the gas-phase ion-pair formation e⁻ + ScCl2(OtBu) → ScCl(OtBu)⁺ + Cl⁻ + e⁻ was studied in ωB97M-V//ωB97X-D3(BJ) (remark: not checked against measurements), where its thermodynamic threshold (T = 0 K) equals 7.85 eV.
the gas-phase dissociative electron attachment e⁻ + TaCl3(OiPr)2 → TaCl3(OiPr)⁻ + OiPr was studied in PBE0-D3(BJ)//ωB97X-D3(BJ) (remark: not checked against measurements), where its thermodynamic threshold (T = 0 K) equals 2.86 eV.
Within PBE0-D3(BJ)//ωB97X-D3(BJ), the gas-phase dissociative ionization e⁻ + SbCl2(OtBu) → SbCl2 + OtBu⁺ (rearranged) + 2 e⁻ (remark: not checked against measurements) is found to have a thermodynamic threshold (T = 0 K) of 8.88 eV.
the gas-phase dissociative ionization e⁻ + GaF3(OMe2) → GaF3 + Me2O⁺ + 2 e⁻ was studied in CCSD(T)//ωB97X-D3(BJ) (remark: not checked against measurements), where its thermodynamic threshold (T = 0 K) equals 11.28 eV.
the gas-phase dissociative electron attachment e⁻ + NbF5(OMe2) → NbF4(OMe2) + F⁻ was studied in PBE0-D3(BJ)//ωB97X-D3(BJ) (remark: not checked against measurements), where its thermodynamic threshold (T = 0 K) equals 2.04 eV.
the gas-phase ion-pair formation e⁻ + SiMe3(StBu) → SiMe3⁺ + StBu⁻ + e⁻ was studied in CCSD(T)//ωB97X-D3(BJ) (remark: not checked against measurements), where its thermodynamic threshold (T = 0 K) equals 8.06 eV.
the Sn(O2CH)⁺ + O2CH + 2e⁻ channel in electron ionization of gas-phase Sn(O2CH)2 was studied in CCSD(T)//ωB97X-D3(BJ) (remark: not checked against measurements), where its thermodynamic threshold (T = 0 K) equals 11.29 eV.
Within B2GP-PLYP-D3(BJ)//ωB97X-D3(BJ), the gas-phase dissociative ionization e⁻ + AsCl2(hmds) → AsCl(hmds)⁺ + Cl + 2 e⁻ (hmds: bis(trimethylsilyl)amido) (remark: not checked against measurements) is found to have a thermodynamic threshold (T = 0 K) of 9.84 eV.
Within PBE0-D3(BJ)//ωB97X-D3(BJ), the gas-phase dissociative ionization e⁻ + CoCp(NMe3) → CoCp⁺ + NMe3 + 2 e⁻ (remark: not checked against measurements) is found to have a thermodynamic threshold (T = 0 K) of 8.01 eV.
the gas-phase ion-pair formation e⁻ + Sc(OH)(OEt)2 → Sc(OEt)2⁺ + OH⁻ + e⁻ was studied in B2GP-PLYP-D3(BJ)//ωB97X-D3(BJ) (remark: not checked against measurements), where its thermodynamic threshold (T = 0 K) equals 9.28 eV.
Within B2GP-PLYP-D3(BJ)//ωB97X-D3(BJ), the gas-phase ion-pair formation e⁻ + BMe2(NC4H8) → BMe(NC4H8)⁺ + CH3⁻ + e⁻ (ligand: pyrrolidino) (remark: not checked against measurements) is found to have a thermodynamic threshold (T = 0 K) of 9.77 eV.
the gas-phase ion-pair formation e⁻ + NbF5(thf) → NbF5⁻ + THF⁺ + e⁻ (thf: tetrahydrofuran) was studied in B2GP-PLYP-D3(BJ)//ωB97X-D3(BJ) (remark: not checked against measurements), where its thermodynamic threshold (T = 0 K) equals 8.72 eV.